| Crystal | Space group | System | Theory | Result |
|---|---|---|---|---|
| MoNbSi4TiV | #25 | (010)-plane biaxial strain: -2.4% | PBEsol | d_max from Si to its first coordination shell 3.011 Å; ε_⊥ (normal to the (010) plane) 2.060 % |
| FeB-type titanium monosilicide | - | (001)-plane biaxial strain: +1.5% | r2SCAN | d_max from Si to its first coordination shell 2.766 Å; ε_⊥ (normal to the (001) plane) -0.733 % |
| Co2GeSi | P21 | +1% biaxial strain in the (001) plane | PBEsol | d_max from Si to its first coordination shell 2.814 Å; ε_⊥ (normal to the (001) plane) -0.845 % |
| ordered TiNb0.5Ta0.5Si2 | #47 | (010)-plane biaxial strain: -1.6% | PBE | d_max from Si to its first coordination shell 2.993 Å; ε_⊥ (normal to the (010) plane) 1.369 % |
| SnSiO4 | P2 | +3% uniaxial strain along [100] | PBEsol | d_max from Si to its first coordination shell 1.651 Å; average lateral strain -1.175 % |
| ordered Ge0.4Si0.6 | #8 | (010)-plane biaxial strain: -3% | PBEsol | d_max from Si to its first coordination shell 2.387 Å; ε_⊥ (normal to the (010) plane) 1.876 % |
| Ge2N4Si | #9 | (010)-plane biaxial strain: -3% | PBEsol | d_max from Si to its first coordination shell 1.755 Å; ε_⊥ (normal to the (010) plane) 1.881 % |
| GeN4Si2 | #11 | (001)-plane biaxial strain: -3.6% | PBEsol | d_max from Si to its first coordination shell 1.737 Å; ε_⊥ (normal to the (001) plane) 2.779 % |
| orthorhombic tridymite (SiO2) | C2221 | +2% biaxial strain in the (001) plane | PBE | d_max from Si to its first coordination shell 1.626 Å; ε_⊥ (normal to the (001) plane) 0.071 % |
| TiPt2PdSi4 | Pm | -4.5% biaxial strain in the (001) plane | r2SCAN | d_max from Si to its first coordination shell 2.629 Å; ε_⊥ (normal to the (001) plane) 4.677 % |
| C3GeSi3Sn | #6 | uniaxial [001] strain of +0.75% | r2SCAN | d_max from Si to its first coordination shell 2.037 Å; average lateral strain -0.148 % |
| ordered Sn0.5Ge0.25Si0.25O2 | #47 | uniaxial [100] strain of +0.8% | PBE | d_max from Si to its first coordination shell 1.951 Å; average lateral strain -0.297 % |
| ordered W0.5Mo0.5Si2 | #3 | (001)-plane biaxial strain: +3% | PBEsol | d_max from Si to its first coordination shell 2.772 Å; ε_⊥ (normal to the (001) plane) -1.762 % |
| sinoite (disilicon dinitride oxide) | - | (001)-plane biaxial strain: +2% | PBEsol | d_max from Si to its first coordination shell 1.751 Å; ε_⊥ (normal to the (001) plane) -0.685 % |
| titanium vanadium silicide (TiVSi4) | #22 | - | r2SCAN | d_max from Si to its first coordination shell 2.748 Å |
| niobium tungsten silicide (NbW2Si6) | #21 | uniaxial [100] strain of +2% | PBEsol | d_max from Si to its first coordination shell 2.777 Å; average lateral strain -0.331 % |